Simulation summary

Compound	Space group	Case	Functional	Remark	Result
tetragonal BaSe₂S	No. 113	[100] axis strained uniaxially by -1%	DFT (r2SCAN)	-	ΔE vs. the undeformed cell 0.275 meV per atom; tension-positive uniaxial stress -0.318 GPa
stannite-type Cu₂HgSnSe₄	-	shear strain of +1.5% between the [001] and [110] directions	DFT (r2SCAN)	-	ΔE vs. the undeformed cell 0.504 meV per atom; tangential stress 0.442 GPa
alpha-zinc pyrovanadate	No. 15	ε = -1.5% along [001], all other strain components zero	DFT (r2SCAN)	-	ΔE vs. the undeformed cell 1.445 meV per atom; tension-positive uniaxial stress -2.335 GPa
cinnabar-type cadmium telluride	No. 152	ε = +1% along [11̄00], all other strain components zero	Stillinger-Weber (force field)	-	ΔE vs. the undeformed cell 0.370 meV per atom; tension-positive uniaxial stress 0.364 GPa
monoclinic RuGe₂	No. 12	[100] axis strained uniaxially by -0.5%	hybrid DFT (HSE06)	-	ΔE vs. the undeformed cell 0.410 meV per atom; tension-positive uniaxial stress -1.694 GPa
LaSe2	Immm	+2.25% biaxial strain in the (010) plane, other dimensions held	BLYP	-	ΔE vs. the undeformed cell 8.043 meV per atom; average in-plane stress (tensile positive) 1.705 GPa
monoclinic indium monoselenide	No. 12	+1.5% equibiaxial strain in (100), other strain components zero	rVV10	doubtful: it relaxed to a cell whose proportions differ from the given one's by over 8%	ΔE vs. the undeformed cell 2.726 meV per atom; average in-plane stress (tensile positive) 1.000 GPa
Tl2ZrCl4IBr	Cm	+4.5% biaxial strain in the (001) plane	vdW-DF3-opt1	-	ΔE vs. the undeformed cell 10.07 meV per atom; average in-plane stress (tensile positive) 1.103 GPa
trigonal Ga₃P₂As	No. 156	-2.25% equibiaxial strain in (0001), other strain components zero	DFT (PBEsol)	-	ΔE vs. the undeformed cell 14.63 meV per atom; average in-plane stress (tensile positive) -5.040 GPa
Cs2AgAuTe2	P-6m2	+1% uniaxial strain along [0001]	DFT (r2SCAN)	-	ΔE vs. the undeformed cell 0.358 meV per atom; tension-positive uniaxial stress 0.307 GPa
tetragonal NaAg₄Br₅	No. 139	(001) biaxial strain, ε = +0.8%	GFN1-xTB (tight binding)	-	ΔE vs. the undeformed cell 0.769 meV per atom; average in-plane stress (tensile positive) 0.606 GPa
Sr2CdO3	Imm2	+0.8% biaxial strain in the (001) plane	OFR2	-	ΔE vs. the undeformed cell 1.085 meV per atom; average in-plane stress (tensile positive) 1.489 GPa
Mg3Zn2Se5	I-4m2	+3% uniaxial strain along [110]	DFT (PBEsol)	-	ΔE vs. the undeformed cell 2.275 meV per atom; tension-positive uniaxial stress 1.038 GPa
rhombohedral CdHfN₂	No. 166	(0001) biaxial strain, ε = -1.6%	WC	-	ΔE vs. the undeformed cell 9.201 meV per atom; average in-plane stress (tensile positive) -7.526 GPa
Pb2SeTe	R-3m	+3% biaxial strain in the (0001) plane, other dimensions held	optB88-vdW	-	ΔE vs. the undeformed cell 16.27 meV per atom; average in-plane stress (tensile positive) 2.408 GPa
orthorhombic Mg₃CdO₄	No. 47	[100] axis strained uniaxially by +0.75%	PET-MAD-S 1.6+D3(BJ) (machine-learned potential)	-	ΔE vs. the undeformed cell 0.450 meV per atom; tension-positive uniaxial stress 1.889 GPa